Calculated properties

## orthorhombic HgPb3S3Te in Pmm2
SevenNet-0 (machine-learned potential) results
heat of formation: -0.37 eV atom⁻¹

## orthorhombic Al5PAsSb3 in Imm2
PBEsol results
B_0: 62 GPa

## ScGaN2 in R-3m, +1% uniaxial strain along [0001]
r2SCAN+rVV10 results
calculated minimum direct band gap: 3.260 eV

## rhombohedral GaLuB2O6 in R-3
TM results
hole effective mass m_h* harmonically averaged over directions: 1.858 m_e
enthalpy of mixing ΔH_mix from the R-3c end members LuBO3 and GaBO3: -2.346 meV atom⁻¹

## tetragonal NiPd2Co in P4/mmm
r²SCAN results
remark: doubtful: it relaxed to a cell whose proportions differ from the given one's by over 8%
electronic DOS in a window of about ±0.2 eV centered on the Fermi energy: 0.922 states/eV per atom
average Fermi velocity: 3.558 10⁵ m/s
near-E_F spin polarization: -74.24 %
maximum atom-resolved spin moment: 2.260 μB

## monoclinic HgCd2SeTe2 in Cm
DSH results
calculated minimum direct band gap: 1.037 eV

## rhombohedral CrYF6 in R-3
PBEsol results
remark: doubtful
CBM effective mass: 1.39 m_e

## monoclinic VNbTaSi6 in P2
BEEF-vdW results
heat of formation: -0.47 eV atom⁻¹